First-principles data

W (Im-3m), interstitial S by r²SCAN (remark: not checked against measurements; may not be converged with the cell's size) → formation energy relative to the most stable S site 3.26 eV